LiLaOS [P4/nmm] by r²SCAN -> volume 17.6 Å³/atom
Gd3Ni6Ga2 [Im-3m] by r²SCAN -> volume 15.9 Å³/atom
DyRu2P2 (dysprosium ruthenium phosphide) [I4/mmm, #139] by r²SCAN -> volume 15.5 Å³/atom
Pd2Ag9Au intermetallic [P-1, #2] by r²SCAN -> volume 16.8 Å³/atom
Na2BaRuF8 [P2/m] by r²SCAN -> volume 15.5 Å³/atom
C8H14ClN3O4S [P21, #4] by r2SCAN+rVV10 -> volume 9.4 Å³/atom
ZrAuAl2 intermetallic [P4/mmm, #123] by r²SCAN -> volume 17.4 Å³/atom
Sr2ZnSnSe5 [Cmc21] by r2SCAN+rVV10 -> volume 26.0 Å³/atom
K2PuF7 (potassium plutonium fluoride) [C2/c, #15] by r²SCAN -> volume 14.9 Å³/atom
La4FeSn8 [Pmm2] by r²SCAN -> volume 28.4 Å³/atom
Na3Tl3PdO8 [R-3m] by r²SCAN -> volume 13.8 Å³/atom
MgMoPd6 intermetallic [P4/mmm, #123] by r²SCAN -> volume 14.9 Å³/atom
SrZnIn intermetallic [Pnma, #62] by r²SCAN -> volume 26.5 Å³/atom
Ba2AgPaS5 (barium silver protactinium sulfide) [Cmc21, #36] by r2SCAN+rVV10 -> volume 26.4 Å³/atom
CaZn3Ga2 intermetallic [C2/m, #12] by r²SCAN -> volume 18.4 Å³/atom
LaYRhPt [Amm2] by r²SCAN -> volume 23.0 Å³/atom